Mn₄Co₄BiSb₃ (P-43m) by PBEsol+DMFT -> max. long-lived d moment (PM state) 3.384 Bohr magnetons, maximum equal-time d-shell moment 3.578 Bohr magnetons
RuAl2 (I4/mmm) by PBEsol+DMFT -> max. long-lived d moment (PM state) 0.000 Bohr magnetons, maximum equal-time d-shell moment 1.383 Bohr magnetons, effective mass enhancement 1.099
V₂Cu₅Pd (C222) by PBEsol+DMFT (remark: not the ground state) -> max. long-lived d moment (PM state) 2.363 Bohr magnetons, maximum equal-time d-shell moment 2.850 Bohr magnetons
InGaV₂O₈ (C2/m) by PBEsol+DMFT -> max. long-lived d moment (PM state) 0.000 Bohr magnetons, maximum equal-time d-shell moment 1.475 Bohr magnetons
MoCdInF₆ (P312) by PBEsol+DMFT -> max. long-lived d moment (PM state) 2.870 Bohr magnetons, maximum equal-time d-shell moment 2.964 Bohr magnetons
RhCuAl₂ (P4/mmm) by PBEsol+DMFT -> max. long-lived d moment (PM state) 0.049 Bohr magnetons, maximum equal-time d-shell moment 1.099 Bohr magnetons, effective mass enhancement 1.043
CdCl2-type nickel(IV) oxide by PBEsol+DMFT -> max. long-lived d moment (PM state) 0.000 Bohr magnetons, maximum equal-time d-shell moment 1.190 Bohr magnetons
Ta₂NbN₃ (P6₃/mmc) by PBEsol+DMFT -> max. long-lived d moment (PM state) 0.000 Bohr magnetons, maximum equal-time d-shell moment 1.598 Bohr magnetons, effective mass enhancement 1.043
ZrNbAl₂Ga₂ (Imm2) by PBEsol+DMFT -> max. long-lived d moment (PM state) 0.057 Bohr magnetons, maximum equal-time d-shell moment 1.738 Bohr magnetons, effective mass enhancement 1.042
CuNiP (P4/nmm) by PBEsol+DMFT -> max. long-lived d moment (PM state) 0.064 Bohr magnetons, maximum equal-time d-shell moment 0.986 Bohr magnetons, effective mass enhancement 1.159
WC-type niobium(III) nitride, under +1.2% shear between [11-20] and [0001] by PBEsol+DMFT -> max. long-lived d moment (PM state) 0.000 Bohr magnetons, maximum equal-time d-shell moment 1.568 Bohr magnetons
h-ScRuSi by PBEsol+DMFT -> max. long-lived d moment (PM state) 0.076 Bohr magnetons, maximum equal-time d-shell moment 1.446 Bohr magnetons, effective mass enhancement 1.068